Calculated properties

| Crystal | Space group | System | Functional | Remark | Highest zone-center phonon [cm⁻¹] |
|---|---|---|---|---|---|
| CrMn2Ni | Fm-3m | +2.4% biaxial strain in the (001) plane | r2SCAN | without LO-TO splitting | 274 |